Simulation summary

Task: estimate the HSE06 (partly with r2SCAN force constants) + T-matrix and Boltzmann transport result for a Fe_Si center in 4H-silicon carbide (4H, hexagonal Si site, charge state +1, 1 unpaired electron, defect concentration 1×10²⁰ cm⁻³, free-carrier scattering neglected) (remark: the same calculation in r2SCAN missed its lab check on dopants that give free carriers; the defect's scattering is probably a little low; leaves out scattering by the defect's spin or reorientation; from a small supercell, whose images affect the defect strongly).
Answer: mean phonon scattering rate at 2 THz due solely to defect-induced IFC changes 0.13 ns⁻¹, mean phonon scattering rate at 3 THz due solely to defect-induced IFC changes 0.67 ns⁻¹, mean phonon scattering rate at 4 THz due solely to defect-induced IFC changes 2.2 ns⁻¹, mean phonon scattering rate at 6 THz due solely to defect-induced IFC changes 13 ns⁻¹, mean phonon scattering rate at 8 THz due solely to defect-induced IFC changes 85 ns⁻¹ and mean phonon scattering rate at 12 THz due solely to defect-induced IFC changes 68 ns⁻¹